Computed values

the gas-phase abstraction Co(tmeda)Cl2 + OH → Co(CH3N(CH3)CH2CHN(CH3)CH3)Cl2 + H2O (tmeda: tetramethylethylenediamine) was studied in PBE0-D3(BJ)//ωB97X-D3(BJ) (remark: the same calculation in ωB97M-V missed its lab check on activation energies; spin-contaminated; part of the path wasn't followed, so the barrier may be higher; a far lower saddle may exist), where its transition-state enthalpy relative to the separated reactants at 298 K for the triplet pathway equals -10.0 kJ/mol.